{"compound": "F–Ne pair (neutral atoms, isolated)", "system": "lowest-lying state found, unrestricted orbitals", "method": "scalar-relativistic r2SCAN", "⟨S**2⟩ at r = 2.2 Å": 0.75, "⟨S**2⟩ at r = 2.4 Å": 0.75}
{"compound": "an isolated pair of neutral H and Cs atoms", "system": "lowest electronic state found, spin-unrestricted", "method": "scalar-relativistic r2SCAN", "⟨S**2⟩ at r = 0.05 Å": 0.56, "⟨S**2⟩ at r = 0.07 Å": 0.60, "⟨S**2⟩ at r = 0.1 Å": 0.57, "⟨S**2⟩ at r = 0.125 Å": 0.55, "⟨S**2⟩ at r = 0.15 Å": 0.59, "⟨S**2⟩ at r = 0.2 Å": 2.00}
{"compound": "Cs–Pb pair (neutral atoms, isolated)", "system": "lowest-lying state found, unrestricted orbitals", "method": "scalar-relativistic r2SCAN", "⟨S**2⟩ at r = 0.9 Å": 1.76, "⟨S**2⟩ at r = 1 Å": 0.76, "⟨S**2⟩ at r = 1.1 Å": 0.76, "⟨S**2⟩ at r = 1.2 Å": 0.76, "⟨S**2⟩ at r = 1.3 Å": 0.76, "⟨S**2⟩ at r = 1.4 Å": 0.76}
{"compound": "B–Xe pair (neutral atoms, isolated)", "system": "lowest-lying state found, unrestricted orbitals", "method": "scalar-relativistic r2SCAN", "⟨S**2⟩ at r = 0.15 Å": 3.75, "⟨S**2⟩ at r = 0.2 Å": 0.76, "⟨S**2⟩ at r = 0.25 Å": 0.76, "⟨S**2⟩ at r = 0.3 Å": 0.76, "⟨S**2⟩ at r = 0.35 Å": 3.75, "⟨S**2⟩ at r = 0.4 Å": 3.75}
{"compound": "an isolated pair of neutral Br and Ag atoms", "system": "lowest electronic state found, spin-unrestricted", "method": "scalar-relativistic r2SCAN", "⟨S**2⟩ at r = 2.2 Å": 0.00}
{"compound": "Br–Tc pair (neutral atoms, isolated)", "system": "lowest-lying state found, unrestricted orbitals", "method": "scalar-relativistic r2SCAN", "⟨S**2⟩ at r = 1.3 Å": 0.00, "⟨S**2⟩ at r = 1.4 Å": 0.00, "⟨S**2⟩ at r = 1.5 Å": 2.01, "⟨S**2⟩ at r = 1.6 Å": 6.02, "⟨S**2⟩ at r = 1.8 Å": 6.03, "⟨S**2⟩ at r = 2 Å": 6.02}
{"compound": "Co–Y pair (neutral atoms, isolated)", "system": "lowest-lying state found, unrestricted orbitals", "method": "scalar-relativistic r2SCAN", "⟨S**2⟩ at r = 1.2 Å": 0.05, "⟨S**2⟩ at r = 1.3 Å": 0.18, "⟨S**2⟩ at r = 1.4 Å": 0.22, "⟨S**2⟩ at r = 1.5 Å": 0.20, "⟨S**2⟩ at r = 1.6 Å": 0.16, "⟨S**2⟩ at r = 1.8 Å": 0.00}
{"compound": "an isolated pair of neutral H and Cr atoms", "system": "lowest electronic state found, spin-unrestricted", "method": "scalar-relativistic r2SCAN", "⟨S**2⟩ at r = 0.05 Å": 8.78, "⟨S**2⟩ at r = 0.07 Å": 8.78, "⟨S**2⟩ at r = 0.1 Å": 8.77, "⟨S**2⟩ at r = 0.125 Å": 8.76, "⟨S**2⟩ at r = 0.15 Å": 8.75, "⟨S**2⟩ at r = 0.2 Å": 8.75}
{"compound": "Te–Hg pair (neutral atoms, isolated)", "system": "lowest-lying state found, unrestricted orbitals", "method": "scalar-relativistic r2SCAN", "⟨S**2⟩ at r = 1.5 Å": 0.00, "⟨S**2⟩ at r = 1.6 Å": 0.00, "⟨S**2⟩ at r = 1.8 Å": 0.00, "⟨S**2⟩ at r = 2 Å": 0.00, "⟨S**2⟩ at r = 2.2 Å": 0.00, "⟨S**2⟩ at r = 2.4 Å": 0.00}
{"compound": "Mn–Sr pair (neutral atoms, isolated)", "system": "lowest-lying state found, unrestricted orbitals", "method": "scalar-relativistic r2SCAN", "⟨S**2⟩ at r = 0.6 Å": 0.75, "⟨S**2⟩ at r = 0.7 Å": 0.75, "⟨S**2⟩ at r = 0.8 Å": 0.76, "⟨S**2⟩ at r = 0.9 Å": 0.76, "⟨S**2⟩ at r = 1 Å": 0.75, "⟨S**2⟩ at r = 1.1 Å": 0.75}
{"compound": "Al–Pt pair (neutral atoms, isolated)", "system": "lowest-lying state found, unrestricted orbitals", "method": "scalar-relativistic r2SCAN", "⟨S**2⟩ at r = 0.25 Å": 0.76, "⟨S**2⟩ at r = 0.3 Å": 3.75, "⟨S**2⟩ at r = 0.35 Å": 3.75, "⟨S**2⟩ at r = 0.4 Å": 0.76, "⟨S**2⟩ at r = 0.45 Å": 0.76, "⟨S**2⟩ at r = 0.5 Å": 3.76}
{"compound": "F–Ba pair (neutral atoms, isolated)", "system": "lowest-lying state found, unrestricted orbitals", "method": "scalar-relativistic r2SCAN", "⟨S**2⟩ at r = 1.8 Å": 0.75}
{"compound": "He–Tl pair (neutral atoms, isolated)", "system": "lowest-lying state found, unrestricted orbitals", "method": "scalar-relativistic r2SCAN", "⟨S**2⟩ at r = 2.4 Å": 0.75, "⟨S**2⟩ at r = 2.6 Å": 0.75, "⟨S**2⟩ at r = 2.8 Å": 0.75}
{"compound": "Co–Ni pair (neutral atoms, isolated)", "system": "lowest-lying state found, unrestricted orbitals", "method": "scalar-relativistic r2SCAN", "⟨S**2⟩ at r = 0.6 Å": 3.75, "⟨S**2⟩ at r = 0.7 Å": 3.75, "⟨S**2⟩ at r = 0.8 Å": 3.75, "⟨S**2⟩ at r = 0.9 Å": 3.75, "⟨S**2⟩ at r = 1 Å": 3.76, "⟨S**2⟩ at r = 1.1 Å": 3.77}
{"compound": "an isolated pair of neutral Ne and Mg atoms", "system": "lowest electronic state found, spin-unrestricted", "method": "scalar-relativistic r2SCAN", "⟨S**2⟩ at r = 2.4 Å": 0.00, "⟨S**2⟩ at r = 2.6 Å": 0.00, "⟨S**2⟩ at r = 2.8 Å": 0.00, "⟨S**2⟩ at r = 3 Å": 0.00, "⟨S**2⟩ at r = 3.25 Å": 0.00}
{"compound": "F–Ir pair (neutral atoms, isolated)", "system": "lowest-lying state found, unrestricted orbitals", "method": "scalar-relativistic r2SCAN", "⟨S**2⟩ at r = 1.1 Å": 2.02, "⟨S**2⟩ at r = 1.2 Å": 2.02, "⟨S**2⟩ at r = 1.3 Å": 2.03, "⟨S**2⟩ at r = 1.4 Å": 2.04, "⟨S**2⟩ at r = 1.5 Å": 2.04, "⟨S**2⟩ at r = 1.6 Å": 2.06}
{"compound": "an isolated pair of neutral Mn and Pb atoms", "system": "lowest electronic state found, spin-unrestricted", "method": "scalar-relativistic r2SCAN", "⟨S**2⟩ at r = 2.4 Å": 5.44}
{"compound": "V–Au pair (neutral atoms, isolated)", "system": "lowest-lying state found, unrestricted orbitals", "method": "scalar-relativistic r2SCAN", "⟨S**2⟩ at r = 1.3 Å": 6.01, "⟨S**2⟩ at r = 1.4 Å": 6.02, "⟨S**2⟩ at r = 1.5 Å": 6.02, "⟨S**2⟩ at r = 1.6 Å": 6.02, "⟨S**2⟩ at r = 1.8 Å": 6.02, "⟨S**2⟩ at r = 2 Å": 6.02}
{"compound": "an isolated pair of neutral S and Ca atoms", "system": "lowest electronic state found, spin-unrestricted", "method": "scalar-relativistic r2SCAN", "⟨S**2⟩ at r = 0.15 Å": 2.03, "⟨S**2⟩ at r = 0.2 Å": 2.05, "⟨S**2⟩ at r = 0.25 Å": 2.02, "⟨S**2⟩ at r = 0.3 Å": 2.00, "⟨S**2⟩ at r = 0.35 Å": 2.00, "⟨S**2⟩ at r = 0.4 Å": 2.00}
{"compound": "Be–Sc pair (neutral atoms, isolated)", "system": "lowest-lying state found, unrestricted orbitals", "method": "scalar-relativistic r2SCAN", "⟨S**2⟩ at r = 0.07 Å": 8.76, "⟨S**2⟩ at r = 0.1 Å": 8.75, "⟨S**2⟩ at r = 0.125 Å": 0.75, "⟨S**2⟩ at r = 0.15 Å": 0.75, "⟨S**2⟩ at r = 0.2 Å": 0.75, "⟨S**2⟩ at r = 0.25 Å": 0.75}
{"compound": "Cu–Y pair (neutral atoms, isolated)", "system": "lowest-lying state found, unrestricted orbitals", "method": "scalar-relativistic r2SCAN", "⟨S**2⟩ at r = 1.2 Å": 2.12, "⟨S**2⟩ at r = 1.3 Å": 2.16, "⟨S**2⟩ at r = 1.4 Å": 2.16, "⟨S**2⟩ at r = 1.5 Å": 2.14, "⟨S**2⟩ at r = 1.6 Å": 2.10, "⟨S**2⟩ at r = 1.8 Å": 2.01}
{"compound": "Cr–Ir pair (neutral atoms, isolated)", "system": "lowest-lying state found, unrestricted orbitals", "method": "scalar-relativistic r2SCAN", "⟨S**2⟩ at r = 0.7 Å": 3.79, "⟨S**2⟩ at r = 0.8 Å": 3.78, "⟨S**2⟩ at r = 0.9 Å": 3.79, "⟨S**2⟩ at r = 1 Å": 3.79, "⟨S**2⟩ at r = 1.1 Å": 3.78, "⟨S**2⟩ at r = 1.2 Å": 3.76}
{"compound": "O–Tl pair (neutral atoms, isolated)", "system": "lowest-lying state found, unrestricted orbitals", "method": "scalar-relativistic r2SCAN", "⟨S**2⟩ at r = 1.1 Å": 0.75, "⟨S**2⟩ at r = 1.2 Å": 0.75, "⟨S**2⟩ at r = 1.3 Å": 0.75, "⟨S**2⟩ at r = 1.4 Å": 0.75, "⟨S**2⟩ at r = 1.5 Å": 0.75, "⟨S**2⟩ at r = 1.6 Å": 0.76}
{"compound": "B–N pair (neutral atoms, isolated)", "system": "lowest-lying state found, unrestricted orbitals", "method": "scalar-relativistic r2SCAN", "⟨S**2⟩ at r = 0.25 Å": 0.00, "⟨S**2⟩ at r = 0.3 Å": 0.00, "⟨S**2⟩ at r = 0.35 Å": 0.00, "⟨S**2⟩ at r = 0.4 Å": 0.00, "⟨S**2⟩ at r = 0.45 Å": 0.00, "⟨S**2⟩ at r = 0.5 Å": 0.00}